BaPd3Sn [Imma] was studied in DFT (r2SCAN), where its electronic density of states N(EF) with SO coupling equals 0.44 per eV per atom.